First-principles data

At the LAK on r²SCAN geometries level, a Zn atom (bonded to 3 O at 1.80 to 2.14 Å) in low-density a-InGaZnO₄ (ρ = 4.75 g/cm³) (defect-free, quenched sample 7) (remark: such values missed their lab check; a learned potential made the glass) shows a ⁶⁷Zn quadrupole coupling constant (C_Q) of -50.9 MHz.
At the HSE06 on r²SCAN geometries level, a Zn atom (bonded to 4 O; 3.01 Å from the defect) at an O vacancy holding one H (charge +1; as H on metal; the missing O was bonded to 2 In and 2 Zn; nearest metals Zn at 1.8 Å, In at 2.2 Å, In at 2.4 Å, Zn at 2.6 Å and Zn at 3.0 Å) in non-crystalline In-Zn oxide of metal composition In:Zn = 1:3 (remark: such values missed their lab check; a learned potential made the glass; the sign means little, as η is near 1) shows a ⁶⁷Zn quadrupole coupling constant (C_Q) of -15.1 MHz.
According to HSE06 on r²SCAN geometries, a Zn atom (bonded to 4 O; 2.16 Å from the defect) at an O vacancy holding one H (charge +1; as H on metal; the missing O was bonded to 2 In, 1 Ga and 1 Zn; nearest metals In at 2.1 Å, Zn at 2.2 Å, In at 2.2 Å, Ga at 2.4 Å and In at 3.6 Å) in amorphous multicomponent oxide with In, Ga and Zn cations in a mole ratio of 10:1:1 (remark: such values missed their lab check; a learned potential made the glass) has a ⁶⁷Zn quadrupole coupling constant (C_Q) of 33.1 MHz.
At the HSE06 on r²SCAN geometries level, a Zn atom (bonded to 5 O at 1.94 to 2.20 Å) in amorphous multicomponent oxide with In, Ga and Zn cations in a mole ratio of 1:3:6 (defect-free, quenched sample 2) (remark: such values missed their lab check; a learned potential made the glass; the sign means little, as η is near 1) shows a ⁶⁷Zn quadrupole coupling constant (C_Q) of -9.0 MHz.
According to r²SCAN with semicore states, a Zn atom (bonded to 4 O at 1.95 to 2.02 Å) in amorphous multicomponent oxide with In, Ga and Zn cations in a mole ratio of 2:1:3 (defect-free, quenched sample 1) (remark: such values missed their lab check; a learned potential made the glass) has a ⁶⁷Zn quadrupole coupling constant (C_Q) of 20.0 MHz.
According to LAK on r²SCAN geometries, a Zn atom (bonded to 4 O; 3.84 Å from the defect) at interstitial H (charge +1; as a hydroxyl; nearest metals Zn at 2.4 Å, In at 2.8 Å, Zn at 2.8 Å, Zn at 2.8 Å and In at 2.9 Å) in non-crystalline In-Zn oxide of metal composition In:Zn = 1:5 (remark: such values missed their lab check; a learned potential made the glass; includes a lasting rearrangement of the glass) has a ⁶⁷Zn quadrupole coupling constant (C_Q) of -24.6 MHz.
At the LAK on r²SCAN geometries level, a Zn atom (bonded to 5 O; 3.86 Å from the defect) at an O vacancy (charge 0; the missing O was bonded to 3 In and 1 Ga; nearest metals In at 1.7 Å, Ga at 1.7 Å, In at 2.6 Å, In at 2.8 Å and In at 3.5 Å) in amorphous In-Ga-Zn oxide (In:Ga:Zn = 3:1:1) (remark: such values missed their lab check; a learned potential made the glass) shows a ⁶⁷Zn quadrupole coupling constant (C_Q) of -25.1 MHz.
At the r²SCAN level, a Zn atom (bonded to 4 O; 2.40 Å from the defect) at interstitial H (charge -1; as H on metal; nearest metals Ga at 1.6 Å, Zn at 2.4 Å, In at 2.7 Å, In at 3.3 Å and In at 3.3 Å) in amorphous multicomponent oxide with In, Ga and Zn cations in a mole ratio of 2:1:1 (remark: such values missed their lab check; a learned potential made the glass; usually not the lowest form at this charge) shows a ⁶⁷Zn quadrupole coupling constant (C_Q) of -24.7 MHz and an EFG asymmetry parameter η of 0.70.
According to HSE06 on r²SCAN geometries, a Zn atom (bonded to 4 O; 3.99 Å from the defect) at an O vacancy holding two H (charge 0; as two H on metals; the missing O was bonded to 2 Ga and 1 Zn; nearest metals Ga at 1.7 Å, Zn at 1.9 Å, Ga at 2.9 Å, Zn at 3.4 Å and Zn at 3.6 Å) in non-crystalline Ga-Zn oxide of metal composition Ga:Zn = 1:5 (remark: such values missed their lab check; a learned potential made the glass; includes a lasting rearrangement of the glass) has a ⁶⁷Zn quadrupole coupling constant (C_Q) of 27.1 MHz.
According to r²SCAN, a Zn atom (bonded to 5 O; 3.26 Å from the defect) at an O vacancy holding two H (charge +2; as one H on metal and a hydroxyl; the missing O was bonded to 2 In and 2 Zn; nearest metals In at 2.0 Å, Zn at 2.1 Å, In at 2.7 Å, Zn at 3.3 Å and Zn at 3.4 Å) in non-crystalline In-Zn oxide of metal composition In:Zn = 2:1 (remark: such values missed their lab check; a learned potential made the glass) has a ⁶⁷Zn quadrupole coupling constant (C_Q) of -20.0 MHz and an EFG asymmetry parameter η of 0.75.
At the LAK on r²SCAN geometries level, a Zn atom (bonded to 5 O; to 4 O without the defect; 3.87 Å from the defect) at an O vacancy (charge 0; the missing O was bonded to 1 In and 3 Zn; nearest metals In at 1.9 Å, Zn at 2.0 Å, Zn at 2.5 Å, Zn at 2.6 Å and Zn at 3.3 Å) in non-crystalline In-Zn oxide of metal composition In:Zn = 1:2 (remark: such values missed their lab check; a learned potential made the glass; the structure isn't a minimum in HSE06; includes a lasting rearrangement of the glass) shows a ⁶⁷Zn quadrupole coupling constant (C_Q) of 9.8 MHz.
According to HSE06 on r²SCAN geometries, a Zn atom (bonded to 4 O; 3.25 Å from the defect) at an O vacancy holding two H (charge +2; as one H on metal and a hydroxyl; the missing O was bonded to 2 In and 1 Zn; nearest metals In at 2.0 Å, In at 2.1 Å, Zn at 2.3 Å, In at 3.2 Å and Zn at 3.3 Å) in amorphous multicomponent oxide with In, Ga and Zn cations in a mole ratio of 5:1:3 (remark: such values missed their lab check; a learned potential made the glass) has a ⁶⁷Zn quadrupole coupling constant (C_Q) of -18.7 MHz.
According to r²SCAN, a Zn atom (bonded to 4 O at 1.94 to 2.08 Å) in amorphous In-Ga-Zn oxide (In:Ga:Zn = 2:1:2) (defect-free, quenched sample 4) (remark: such values missed their lab check; a learned potential made the glass) has a ⁶⁷Zn quadrupole coupling constant (C_Q) of -24.8 MHz and an EFG asymmetry parameter η of 0.49.
According to HSE06 on r²SCAN geometries, a Zn atom (bonded to 4 O; 3.62 Å from the defect) at an O vacancy (charge 0; the missing O was bonded to 2 In, 1 Ga and 1 Zn; nearest metals Ga at 1.6 Å, In at 1.8 Å, Zn at 2.3 Å, In at 2.7 Å and In at 3.5 Å) in amorphous multicomponent oxide with In, Ga and Zn cations in a mole ratio of 5:1:6 (remark: such values missed their lab check; a learned potential made the glass) has a ⁶⁷Zn quadrupole coupling constant (C_Q) of -21.1 MHz.
According to LAK on r²SCAN geometries, a Zn atom (bonded to 5 O; 3.27 Å from the defect) at interstitial H (charge -1; as a hydroxyl; nearest metals Zn at 2.5 Å, In at 2.7 Å, Zn at 2.7 Å, In at 3.0 Å and Ga at 3.1 Å) in amorphous In-Ga-Zn oxide (In:Ga:Zn = 2:2:1) (remark: such values missed their lab check; a learned potential made the glass; metals trap two of the electrons, and in HSE06 such forms are almost never as stable as charge +1; the sign means little, as η is near 1) has a ⁶⁷Zn quadrupole coupling constant (C_Q) of 19.1 MHz.
At the LAK on r²SCAN geometries level, a Zn atom (bonded to 4 O; 3.93 Å from the defect) at interstitial H (charge +1; as a hydroxyl; nearest metals Ga at 2.4 Å, Zn at 2.4 Å, Zn at 2.4 Å, Zn at 2.7 Å and Zn at 2.9 Å) in amorphous Ga-Zn oxide (Ga:Zn = 1:2) (remark: such values missed their lab check; a learned potential made the glass; includes a lasting rearrangement of the glass) shows a ⁶⁷Zn quadrupole coupling constant (C_Q) of -26.2 MHz.
According to LAK on r²SCAN geometries, a Zn atom (bonded to 4 O at 1.97 to 2.07 Å) in amorphous multicomponent oxide with In, Ga and Zn cations in a mole ratio of 1:1:4 (defect-free, quenched sample 2) (remark: such values missed their lab check; a learned potential made the glass; the sign means little, as η is near 1) has a ⁶⁷Zn quadrupole coupling constant (C_Q) of 16.6 MHz.
At the LAK on r²SCAN geometries level, a Zn atom (bonded to 4 O; 2.33 Å from the defect) at interstitial H (charge -1; as H on metal; nearest metals Ga at 1.6 Å, Zn at 1.9 Å, Zn at 2.3 Å, In at 3.0 Å and Zn at 3.2 Å) in amorphous multicomponent oxide with In, Ga and Zn cations in a mole ratio of 1:1:2 (remark: such values missed their lab check; a learned potential made the glass; usually not the lowest form at this charge; includes a lasting rearrangement of the glass) shows a ⁶⁷Zn quadrupole coupling constant (C_Q) of 28.1 MHz.
At the HSE06 on r²SCAN geometries level, a Zn atom (bonded to 4 O at 1.91 to 2.17 Å) in amorphous multicomponent oxide with In, Ga and Zn cations in a mole ratio of 4:2:3 (defect-free, quenched sample 1) (remark: such values missed their lab check; a learned potential made the glass) shows a ⁶⁷Zn quadrupole coupling constant (C_Q) of -21.5 MHz.
According to r²SCAN, a Zn atom (bonded to 5 O; to 4 O without the defect; 3.70 Å from the defect) at an O vacancy holding one H (charge -1; as H on metal; the missing O was bonded to 3 Ga; nearest metals Ga at 1.8 Å, Ga at 2.0 Å, Ga at 2.3 Å, In at 2.8 Å and Ga at 2.9 Å) in amorphous In-Ga-Zn oxide (In:Ga:Zn = 1:4:1) (remark: such values missed their lab check; a learned potential made the glass; metals trap two of the electrons, and in HSE06 such forms are almost never as stable as charge +1; includes a lasting rearrangement of the glass) has a ⁶⁷Zn quadrupole coupling constant (C_Q) of 27.3 MHz and an EFG asymmetry parameter η of 0.66.
According to LAK on r²SCAN geometries, a Zn atom (bonded to 4 O; 3.40 Å from the defect) at interstitial H (charge -1; as H on metal; nearest metals Zn at 1.7 Å, In at 1.8 Å, Zn at 2.7 Å, Zn at 2.8 Å and Zn at 2.8 Å) in non-crystalline In-Zn oxide of metal composition In:Zn = 1:1 (remark: such values missed their lab check; a learned potential made the glass; usually not the lowest form at this charge) has a ⁶⁷Zn quadrupole coupling constant (C_Q) of 20.2 MHz.
According to HSE06 on r²SCAN geometries, a Zn atom (bonded to 4 O; 2.82 Å from the defect) at an O vacancy (charge +2; the missing O was bonded to 3 In and 1 Ga; nearest metals Ga at 2.1 Å, In at 2.5 Å, In at 2.5 Å, In at 2.6 Å and Zn at 2.8 Å) in amorphous multicomponent oxide with In, Ga and Zn cations in a mole ratio of 4:1:1 (remark: such values missed their lab check; a learned potential made the glass) has a ⁶⁷Zn quadrupole coupling constant (C_Q) of 29.4 MHz.
At the r²SCAN level, a Zn atom (bonded to 4 O; 3.44 Å from the defect) at an O vacancy (charge +2; the missing O was bonded to 1 In, 1 Ga and 1 Zn; nearest metals Zn at 2.1 Å, Ga at 2.7 Å, In at 2.9 Å, Zn at 3.4 Å and Ga at 3.5 Å) in amorphous multicomponent oxide with In, Ga and Zn cations in a mole ratio of 1:2:1 (remark: such values missed their lab check; a learned potential made the glass; includes a lasting rearrangement of the glass) shows a ⁶⁷Zn quadrupole coupling constant (C_Q) of 17.4 MHz and an EFG asymmetry parameter η of 0.49.